(0001) face of beta-Si3N4 carrying 6.0 NH2 sites and 6.0 NH sites per nm², band of the antisymmetric N-H stretch of weakly hydrogen-bonded NH2 bonded to Si (5 modes per cell) at the reacting site before the step N-MoF5* + N2H4 → N-MoF4(NHNH2)* + HF (earlier: MoF6 binds at N-H and loses F as HF; one surface proton had also moved), 1.5 nm² supercell / rev-vdW-DF2 (remark: such values missed their lab check in r2SCAN+rVV10) / harmonic freq. (intensity-weighted avg.) 3502 cm-1
single Mo atom adsorbed at an A-type, square-microfaceted step of Al(111) / RPBE (remark: the same calculation in r2SCAN+rVV10 missed its lab check on barriers; the adatom is metastable, as it's lower once it enters or rearranges the surface) / Ed on the upper terrace (hop mechanism) 0.212 eV / diffusion barrier for hopping along the lower step edge 0.540 eV / step-descent barrier by hopping, from the upper step edge 0.986 eV / Ehrlich–Schwöbel barrier via hopping (saddle-point energy at the step minus that on the terrace) 0.644 eV / step-edge exchange barrier for downward transport, referenced to the adatom at the upper edge 0.004 eV / Ehrlich-Schwoebel (ES) barrier, exchange mechanism, as descent saddle minus terrace saddle -0.338 eV
clean nickel (111) surface, ordered monolayer of the thiol C11H25NS (R-SH → RS* + ½ H2, R = 11-aminoundecyl), molecular coverage 3.85 nm⁻², 1 per periodic cell / rev-vdW-DF2 (remark: not checked against measurements; uncertain by about 0.2 μB) / spin moment of the ferromagnetic slab after coating minus that before -0.3 μB per molecule
polar orthorhombic (Pca21) Hf0.5Zr0.5O2 with Gd on 12.5% of the cation sites and compensating vacancies on 3.12% of the O sites, clamped to the polar phase's (001) plane at -2% biaxial strain, in its own lowest orientation, one quasi-random Hf14Zr14Gd4O62 cell / r²SCAN (remark: not checked against measurements) / ΔE vs. polar Pca21 film -23.5 meV per formula unit
ZrO2:(La,Ta) in the polar Pca2₁ phase, on 6.25% and 6.25% of cation sites respectively, (001) film, 0% biaxial strain, Zr28La2Ta2O64 SQS cell, homogeneous polarization switching with polar and spacer layers interchanged / r2SCAN+rVV10 / volume per cation at the transition state 34.51 Å3 / calculated E_gap (at the transition state) 4.35 eV
cyclo[C(CH2)CHCHCHCH] adsorbed on the (211) face of Ir carrying an O precoverage of 3.7 per nm², 1.09 nm² surface supercell / r2SCAN+rVV10//rev-vdW-DF2 (remark: the same calculation in rev-vdW-DF2 missed its lab check on clean surfaces) / adsorption energy E_ads (negative = bound) -3.76 eV / change in adsorbate binding energy from the clean surface (positive = weakened, negative = strengthened) 0.83 eV
reaction AlH3(N(CH3)3)* → AlH2(N(CH3)3)* + H* on Al/Co-terminated CoAl(110) precovered with 3.3 CH2CHCH2 per nm², 0.91 nm² surface supercell / harmonic transition-state theory on r2SCAN+rVV10//rev-vdW-DF2 (remark: the same calculation in rev-vdW-DF2 missed its lab check on clean surfaces' barriers; the slab's lower magnetic state isn't used; may be too fast, as any rise to the separated fragments isn't counted) / log10(kf/s⁻¹) at 200 °C 10.4 / log10(kf/s⁻¹) at 300 °C 10.9 / log10(kf/s⁻¹) at 400 °C 11.3 / log10 of the reactive uptake coefficient at 300 °C, excluding site blocking by the layer 0.0
reaction Ru(Me-amd)2(CO)2* → Ru(CH3NC(CH3)NCH2)(Me-amd)(CO)2* + H* on Ru(0001) precovered with 5.0 CH3 per nm², 1.59 nm² cell, Me-amd: N,N'-dimethylacetamidinate / rev-vdW-DF2 (remark: this method missed its lab check on clean surfaces' barriers; the clean surface was searched harder than the layer; it binds differently on the clean surface) / transition-state energy relative to that on the clean surface, both referenced to the gas phase 2.76 eV
InAs, Ni in an interstitial position (Ni_i), using elemental reference phases for the atomic chemical potentials / rev-vdW-DF2 with HSE06 band edges (remark: a lower state may be missing; not checked against measurements) / defect formation energy with EF halfway between the VBM and CBM 1.24 eV / lowest-formation-energy charge state at midgap 1 e
Hf0.5Zr0.5O2:(Sc,V) in the polar Pca2₁ phase, on 9.38% and 9.38% of cation sites respectively, cell and ions relaxed to zero stress, single Hf13Zr13Sc3V3O64 SQS cell, single-domain state, 1 along the long axis, 3 along P measured from the fluorite phase / HSE06 (remark: not checked against measurements; functionals disagree widely) / piezoelectric coefficient e33 -0.68 C/m²
CO adsorbed on Al/Ir-terminated IrAl(110) precovered with 4.9 I per nm², 1.02 nm² cell / rev-vdW-DF2 / shortest C–Ir bond length between adsorbate and surface 1.87 angstrom / d(C–O) in the adsorbate 1.16 angstrom
reaction cyclo[CH(SiCl2)CHCHCHCH]* → (Cp)* + SiCl2* on Si-terminated Mo5Si3(110) / RPBE//rev-vdW-DF2 (remark: not checked against measurements) / ΔE_rxn (species adsorbed separately) 0.21 eV
amorphous Ga-Zn oxide (Ga:Zn = 1:2), O atom (bonded to 2 Ga and 1 Zn; 3.23 Å from the defect) at an O vacancy holding two H (charge 0; as two H on metals; the missing O was bonded to 1 Ga and 3 Zn; nearest metals Ga at 1.8 Å, Zn at 2.1 Å, Zn at 2.2 Å, Zn at 3.1 Å and Zn at 3.2 Å) / r²SCAN (remark: not checked against measurements; a learned potential made the glass; includes a lasting rearrangement of the glass; with the core hole its sign may differ) / O 1s binding energy shift without final-state effects, relative to the O average in the defect-free film 0.13 eV / initial-state ΔBE(O 1s) vs. the same atom without the defect 0.17 eV
gas-phase formation of In(CH3)2(PH2) and CH4 from In(CH3)3 and PH3 by protonolysis / ωB97X-D3(BJ) / reaction entropy ΔSr (298 K, 1 bar) -9.7 J/(mol K) / zero-point energy correction to the reaction enthalpy 7.8 kJ mol⁻¹
polar Pca2_1 ZrO2(001) slab between the (110) faces of two molybdenum electrodes shorted together, 8 cation planes thick, bcc Mo strained to fit the film, abrupt single-domain model, polarization counted from cubic fluorite, with 1/2 N added for each outermost cation at its top interface, polarized toward the top interface / RPBE on r2SCAN+rVV10 geometries (remark: not checked against measurements) / change in electron barrier height at the top interface relative to the stoichiometric interface -0.48 eV
O3* → O2* + O* on Cp-precovered Rh(111) (1.3 Cp/nm²), 1.57 nm² surface supercell / r2SCAN+rVV10//rev-vdW-DF2 (remark: the same calculation in rev-vdW-DF2 missed its lab check on clean surfaces' barriers; no saddle, as the path falls straight to the products; the slab's lower magnetic state isn't used; a reactant or product has no intact minimum) / ΔE from the separately adsorbed products to the top of the proposed path 2.39 eV / highest energy on the proposed pathway, relative to the vapor-phase reactant -3.58 eV
step MoF6* + B* → MoF5* + BF* on Mo(110) with a preadsorbed B coverage of 23.2 nm⁻², 1.12 nm² surface supercell / harmonic transition-state theory on rev-vdW-DF2 (remark: this method missed its lab check on clean surfaces' barriers; the path's real top is probably higher; only an estimate, as no saddle converged) / log10 of the site-normalized forward rate constant in s⁻¹ at unit coverages, 200 °C 10.5 / log10 of the site-normalized forward rate constant in s⁻¹ at unit coverages, 300 °C 11.1 / log10 of the site-normalized forward rate constant in s⁻¹ at unit coverages, 400 °C 11.5
ZrO2:(La,V) in the polar Pca2₁ phase, on 9.38% and 9.38% of cation sites respectively, stress-free, single Zr26La3V3O64 special quasirandom structure, collective polarization reversal through the Pbcm intermediate with oxygen crossing the cation planes / r²SCAN (remark: the same calculation in r2SCAN+rVV10 missed its lab check; the polar phase is strongly distorted; real films switch at far lower fields) / intrinsic switching field from the maximum slope of the energy path, forward 21.5 MV/cm / backward intrinsic coercive field (maximum-slope estimate from the switching path) 14.9 MV/cm
rearranged form of fluorinated α-Al2O3(1-102), with terminal F and bridging F, after replacing 3.3 O per nm² by 2 F each, reaction O(surface) + 2 HF(g) → 2 F(surface) + H2O(g), surface unit cell of 1.22 nm² / r2SCAN+rVV10 (remark: not checked against measurements; a rebuilt layer, which a real surface needn't reach) / average ΔE of reaction over the coverage range from zero to the present coverage -1.79 eV / interval-averaged reaction energy (coverage from 2.5/nm² to the current coverage) -1.50 eV
amorphous indium gallium zinc oxide with an atomic ratio of In:Ga:Zn = 1:3:2, O atom (bonded to 2 Ga and 1 Zn; 3.08 Å from the defect) at an O vacancy (charge 0; the missing O was bonded to 2 In and 2 Zn; nearest metals Zn at 1.4 Å, In at 1.8 Å, Zn at 2.3 Å, In at 3.1 Å and Zn at 3.2 Å) / r²SCAN (remark: not checked against measurements; a learned potential made the glass; with the core hole its sign may differ) / O 1s binding energy shift without final-state effects, relative to the O average in the defect-free film -0.25 eV / initial-state ΔBE(O 1s) vs. the same atom without the defect -0.18 eV
a free-standing (001) film of 6 cation layers cut from monoclinic (P21/c) ZrO2, 2×1 cell, bare, doped with 1 La for Zr and 1 F for O per 54 Å² cell, dopants in the outermost cation layer / PBEsol on r2SCAN+rVV10 geometries (remark: not checked against measurements) / La substitution energy, hexagonal La2O3 and HF consumed and monoclinic ZrO2 and H2O produced -2.247 eV per La / change in vacuum-level offset upon doping (face nearer the dopants minus far face) -1.36 eV
amorphous In-Ga-Zn oxide (In:Ga:Zn = 2:1:1), O atom (bonded to 3 In and 1 Ga; 3.02 Å from the defect) at an O vacancy with one H 2.3 Å away (charge -1; as H on metal; the missing O was bonded to 1 In, 1 Ga and 1 Zn; the metals nearest to the vacant site are Ga at 1.6 Å, In at 1.8 Å, Zn at 2.6 Å, Zn at 2.9 Å and Ga at 3.4 Å) / r²SCAN (remark: not checked against measurements; a learned potential made the glass; metals trap two of the electrons, and in HSE06 such forms are almost never as stable as charge +1; without the cell's charged background, about 0.2 eV higher per unit of positive charge; with the core hole its sign may differ) / O 1s binding energy shift without final-state effects, relative to the O average in the defect-free film 0.41 eV / initial-state ΔBE(O 1s) vs. the same atom without the defect -0.07 eV
Si, Cu in an interstitial position next to substitutional Ge (Cu_i–Ge_Si), M_tot = 0 μ_B at q = +1, M_tot = 1 μ_B at q = 0 / DD-r2SCAN (remark: such values missed their lab check) / classical (Franck-Condon) emission energy for radiative electron capture at charge +1 0.17 eV / E_abs for electron photoemission to the conduction band from q = 0 (vertical) 0.19 eV / Eem^vert (h⁺ capture, initial q = 0) 0.96 eV / vertical valence-band-to-defect transition energy, initial charge +1 0.98 eV
rutile SnO2 in P42/mnm, F on O's site next to N on O's site, charge 0, C2v symmetry, atom: the defect's N, with 3 Sn as neighbours / r²SCAN / largest principal self-force constant with all other atoms frozen 31.4 eV/Å² / intermediate principal value of the onsite force-constant tensor Φii (all other atoms clamped) 29.3 eV/Å² / on-site IFC (softest axis, other atoms fixed) 3.55 eV/Å²
the reaction HCO* → CH* + O* on Si-terminated Mo3Si(110) precovered with 17.7 Si per nm², 1.35 nm² cell / optB88-vdW//rev-vdW-DF2 (remark: not checked against measurements; the surface itself rearranges; an adsorbed state may be short-lived; the search may have missed a lower arrangement of the layer) / ΔE_rxn (species adsorbed separately) -1.87 eV
InN(000-1) surface with spectator H adatoms away from the reaction site, reaction C2H5* → C2H5(g) (desorption of a radical) at a surface N atom, θ(H) = 3/4, H adsorbed on a neighbouring N atom, in-plane cell area 1.30 nm² / r2SCAN+rVV10 (remark: not checked against measurements) / energy of desorption 3.56 eV
sinoite (Si2N2O), P atom occupying a Si lattice site next to a C atom occupying a N lattice site (P_Si–C_N), charge +1, spin 1/2, about C1 symmetry, nucleus: O with 1 P at 1.56 Å and 1 Si at 1.69 Å, 2.63 Å from the atom with the most spin / PBEsol on HSE06 geometries / ¹⁷O isotropic hyperfine coupling constant -22.2 MHz / A_dip(¹⁷O) (A∥ = A_iso + 2A_dip) -6.00 MHz / electric quadrupole interaction constant eQV_zz/h of O-17 -6.87 MHz / net unpaired spin inside the atomic Voronoi polyhedron 0.037 electrons
gas-phase dissociative ionization e⁻ + AsH(NEt2)2 → AsH(NEt2) + NEt2⁺ (rearranged) + 2 e⁻ / B2GP-PLYP-D3(BJ)//ωB97X-D3(BJ) (remark: not checked against measurements) / thermochemical reaction threshold ΔE(0 K) 7.29 eV
elementary step CCO* → C2* + O* on the Al/Cu-terminated η2-CuAl(001) surface, with cell axes ordered b < c < a / RPBE//rev-vdW-DF2 (remark: not checked against measurements) / ΔE_rxn (species adsorbed separately) -0.19 eV
NbAl3 in I4/mmm, tetragonal, Na atom occupying an Al lattice site (Na_Al), most stable of the symmetry-inequivalent sites / r²SCAN (remark: not checked against measurements) / Na impurity formation energy, referenced to bulk Na and bulk Al 2.67 eV
bare (010) facet of β-phase Ga2O3, band of the torsion of CH3 bonded to Si (mixed with the rock of CH3 bonded to Si; one mode per cell) at the reacting site after the step SiMe3(NMe2) → SiMe3* + NMe2*, 1.4 nm² supercell / r2SCAN+rVV10 (remark: such values missed their lab check in r2SCAN+rVV10; the product may have lower forms; less sure, as it couples to atoms that were held) / ν̃_harm 320 cm-1 / harmonic frequency with H replaced by D 258 cm-1
aminated m-HfO2(001) surface with bridging NH2 and bridging OH coverages of 3.8 and 3.8 nm⁻², respectively, surface Hf atom (bonded to 6 O; 1.7 Å below the adsorbate-free surface's top heavy atom) beside reacted O3 (split into HO2 (with H from the slab, on Hf) and H2NO (with NH2 from the slab, with no bond to the surface)), adsorbed at an areal density of 0.95/nm² / r2SCAN on r2SCAN+rVV10 geometries (remark: the surface is metastable, as it has a lower form; other products may be lower) / Bader charge on Hf in the ground state 2.62 e / final-state Bader charge of Hf, including the core-hole charge 2.77 e